Simulation summary

Task: estimate the rev-vdW-DF2 result for CH$_{2}$OH* on hfac-precovered Rh(111) (1.3 hfac/nm²) (1.57 nm² cell, hfac: hexafluoroacetylacetonate).
Answer: smallest bond length between C of the adsorbate and Rh of the surface 2.08 Å, smallest bond length between O of the adsorbate and Rh of the surface 2.20 Å, C–H bond distance in the adsorbate 1.10 Å, C–O bond distance in the adsorbate 1.44 Å and O–H bond distance in the adsorbate 1.00 Å